Calculations on nickel manganese telluride (NiMn₂Te₄) (No. 227) with r2SCAN yield a states at the Fermi level of 0.59 per eV per atom.
Calculations on Zr2CoCu (P21/m) with r2SCAN yield a states at the Fermi level of 0.65 per eV per atom.
With r2SCAN, we obtain for Eu₂VSbO₇ (No. 46) a states at the Fermi level of 0.92 per eV per atom.
With r2SCAN, we obtain for CrMn₂AsN (No. 121) a states at the Fermi level of 0.32 per eV per atom.
With r2SCAN, we obtain for strontium ruthenium gallium carbide (Sr₂Ru₂Ga₂C) (No. 12) a states at the Fermi level of 0.61 per eV per atom.
Calculations on La3Mg2Ge4 (C2/m) with r2SCAN yield a states at the Fermi level of 0.28 per eV per atom.
Calculations on NiSiAsO (P4/nmm) with r2SCAN yield a states at the Fermi level of 0.49 per eV per atom.
With r2SCAN, we obtain for ZrTi5Mn4 (P4/mmm) a states at the Fermi level of 0.97 per eV per atom.
With r2SCAN, we obtain for BaNi12P6 (R-3m) a states at the Fermi level of 0.65 per eV per atom.
Calculations on hafnium titanium antimonide (HfTi₃Sb₂) (No. 107) with r2SCAN yield a states at the Fermi level of 0.67 per eV per atom.
With r2SCAN, we obtain for C40 tantalum disilicide a states at the Fermi level of 0.31 per eV per atom.
With r2SCAN, we obtain for calcium nickel germanide (CaNiGe) (No. 129) a states at the Fermi level of 0.69 per eV per atom.
Calculations on Ba2Au7Ge (P-4m2) with r2SCAN yield a states at the Fermi level of 0.26 per eV per atom.
Calculations on Co₂TeSe₃ (No. 12) with r2SCAN+rVV10 yield a states at the Fermi level of 0.48 per eV per atom.
Calculations on Sr3Zn2Sn3 (Cmcm) with r2SCAN yield a states at the Fermi level of 0.082 per eV per atom.
Calculations on nickel gallium silicide (Ni₆Ga₈Si) (No. 148) with r2SCAN yield a states at the Fermi level of 0.23 per eV per atom.
With r2SCAN, we obtain for Sr2InSn5 (Immm) a states at the Fermi level of 0.44 per eV per atom.
With r2SCAN, we obtain for La2NiAg (P4/mmm) a states at the Fermi level of 1.11 per eV per atom.
Calculations on LaYAg2 (P4/mmm) with r2SCAN yield a states at the Fermi level of 0.65 per eV per atom.
Calculations on yttrium silver germanide (Y₈AgGe₅) (No. 82) with r2SCAN yield a states at the Fermi level of 0.51 per eV per atom.
Calculations on potassium protactinium plutonium selenide (K₂PaPuSe₄) (No. 10) with r2SCAN+rVV10 yield a states at the Fermi level of 0.61 per eV per atom.
Calculations on calcium platinum phosphide (Ca₃Pt₂P₃) (No. 63) with r2SCAN yield a states at the Fermi level of 0.25 per eV per atom.
With r2SCAN+rVV10, we obtain for lanthanum tin sulfide (LaSnS) (No. 129) a states at the Fermi level of 0.47 per eV per atom.
Calculations on Sc₅TiAg₄ intermetallic (No. 123) with r2SCAN yield a states at the Fermi level of 0.73 per eV per atom.
With r2SCAN, we obtain for Y₂NiPt intermetallic (No. 11) a states at the Fermi level of 0.66 per eV per atom.
With r2SCAN+rVV10, we obtain for Ca5Al2Bi6 (Pbam) a states at the Fermi level of 0.18 per eV per atom.
With r2SCAN, we obtain for BaCu₂Sn intermetallic (No. 166) a states at the Fermi level of 0.33 per eV per atom.
Calculations on Ba3Zn2In2Ge4 (P-3m1) with r2SCAN yield a states at the Fermi level of 0.077 per eV per atom.
Calculations on calcium nickel palladium germanide (Ca₂Ni₃PdGe₄) (No. 115) with r2SCAN yield a states at the Fermi level of 0.52 per eV per atom.
Calculations on Ca₂La₃Pt₂ intermetallic (No. 12) with r2SCAN yield a states at the Fermi level of 0.70 per eV per atom.
With r2SCAN, we obtain for CaIrCuSi2 (I-4m2) a states at the Fermi level of 0.38 per eV per atom.
With r2SCAN, we obtain for Ti₂GeH (No. 140) a states at the Fermi level of 0.45 per eV per atom.